First-principles data

## HfF4(100), top Hf atom (originally bonded to 6 F) carrying 2 CH3CN, 1.52 nm² cell
r²SCAN+rVV10 results
remark: a state may be metastable
Bader charge on Hf: 2.92 e
summed ligand Bader charge: 0.19 e
outward atomic displacement of Hf: 0.12 Å
shortest surface bond of the Hf atom: 2.08 Å
number of remaining Hf–surface bonds: 5